Calculated properties

crystal & symmetry & case & functional & result \\
\hline
InHg$_{5}$Ca$_{2}$ & Pmmn, no. 59 & - & r²SCAN & theoretical density 10.18 g cm⁻³; energy relative to competing phases 18 meV per atom; energy of cohesion 1.53 eV per atom; density of states at the Fermi level 0.40 per eV per atom \\
Pd$_{3}$Ge$_{2}$ & Pnma, no. 62 & - & r²SCAN & cell volume per atom 15.8 Å3/atom \\
KY2AgTe4 & Cmcm & - & HSE & calculated VBM–CBM gap 1.42 eV \\
SbB$_{4}$As$_{3}$O$_{16}$ & I$\bar{4}$, no. 82 & - & r²SCAN & magnetic moment 0.00 μB/atom \\
GdBi18Sb5Se36 & Pm & - & r2SCAN+rVV10 & formation energy from the elements -0.45 eV per atom \\
Au$_{6}$Cu$_{5}$Pd & P4/mmm, no. 123 & - & r²SCAN & cell volume per atom 14.8 Å3/atom \\
Ga$_{2}$Sr$_{2}$Ge$_{2}$O & P6$_{3}$/mmc, no. 194 & (10$\bar{1}$4) surface & r2SCAN+rVV10 & γ$_{surf}$ 1.09 J m-2 \\
Cu$_{4}$Ni$_{7}$Si & Pmmm, no. 47 & - & r²SCAN & theoretical density 8.94 g cm⁻³; energy relative to competing phases 37 meV per atom; energy of cohesion 4.51 eV per atom; density of states at the Fermi level 0.61 per eV per atom \\
Mg2GeTe4 & Fd-3m & (100) surface & r2SCAN+rVV10 & vacuum work function 5.17 eV \\
TaZr$_{3}$N$_{4}$ & P4/mmm, no. 123 & - & GGA-PBEsol & cell volume per atom 11.4 Å3/atom \\
Pt$_{4}$NiCo & P3m1, no. 156 & (0001) surface, slab: large & RPBE & oxygen adsorption energy calculated with the RPBE functional 1.77 eV; OH adsorption energy using the revised PBE functional of Hammer, Hansen and Nørskov 1.25 eV; DFT-RPBE adsorption energy of atomic oxygen minus that of OH 0.52 eV \\
PdInSb & Cmce & - & r²SCAN & G 28 GPa; tensile modulus 76 GPa \\